DFT results

r²SCAN predicts that Ti$_{10}$Hg$_{7}$N$_{6}$ (R3m, no. 160) has a calculated density of 9.74 g/cm^3, an energy above the convex hull of competing phases of 27 meV per atom, a cohesive energy of 4.54 eV atom⁻¹ and a N(E$_{F}$) of 0.48 per eV per atom. r²SCAN predicts that HfNi$_{3}$ (Pm-3m, no. 221) has a calculated density of 11.67 g/cm^3, an energy above the convex hull of competing phases of 34 meV per atom, a cohesive energy of 5.55 eV atom⁻¹ and a N(E$_{F}$) of 0.15 per eV per atom. r²SCAN gives Zr3Si2S (Pmmn) a calculated density of 5.65 g/cm^3, an energy above the convex hull of competing phases of 41 meV per atom, a cohesive energy of 6.13 eV atom⁻¹ and a N(E$_{F}$) of 0.31 per eV per atom. r²SCAN gives MgH$_{2}$ (P-3m1, no. 164) a formation energy per atom of -0.19 eV atom⁻¹. When MgH2 (P42/mnm) is measured, the formation enthalpy is -75.3 kJ/mol (298.15 K). r²SCAN predicts that the (210) surface of ThCu4Cd (F-43m) has a surface energy of 1.60 J m-2. HSE06 predicts that AgB3O5 (P212121) has a formation energy per atom of -2.12 eV atom⁻¹. r²SCAN predicts that ordered W$_{0.5}$Mo$_{1.5}$C (Pc, no. 7) has a shear modulus of 162 GPa and a modulus of elasticity of 415 GPa. r²SCAN gives PbSc$_{2}$S$_{4}$ (Cmcm, no. 63) a net spin moment of 0.00 Bohr magnetons per atom. r2SCAN+rVV10 gives the (103) surface of NdAgCl$_{4}$ (I4$_{1}$/a, no. 88) (remark: perhaps lowered by a distortion) a surface energy of 0.36 J m-2. r²SCAN predicts that CrZrNb$_{10}$Te$_{16}$ (Pm, no. 6) has a K$_{0}$ of 53 GPa. r2SCAN+rVV10 predicts that KNd$_{2}$Co$_{2}$Si$_{2}$ (I4/mmm, no. 139) has a K$_{0}$ of 22 GPa. r²SCAN predicts that Na$_{2}$Mo$_{2}$O$_{7}$ (Cmce, no. 64) has a theoretical band gap E$_{g}$ of 3.52 eV. r2SCAN with spin-orbit coupling gives W8Sb16O47S (P1) a valence-band-edge spin splitting calculated with r²SCAN of 0.000 meV, a linear-in-k spin-splitting parameter of the valence band edge from r²SCAN of 0.03 eV Å, a Rashba contribution to the spin texture at the valence band edge (r2SCAN) of 0.00 %, a spin splitting at the bottom of the conduction band with the r2SCAN meta-GGA of 0.000 meV and a linear spin-splitting coefficient at the conduction band minimum (r2SCAN) of 0.03 eV Å. r²SCAN predicts that Ir4Sn5 (P-4c2) has a net spin moment of 0.00 Bohr magnetons per atom. rev-vdW-DF2 gives Cu$_{3}$Ga$_{3}$Al$_{2}$(NH$_{3}$)$_{2}$Se$_{9}$ (C2, no. 5) a calculated density of 4.35 g/cm^3 and an energy above the convex hull of competing phases of -14 meV per atom. r²SCAN gives LaNiIrGa2 (P4/nmm) a formation energy per atom of -0.68 eV atom⁻¹.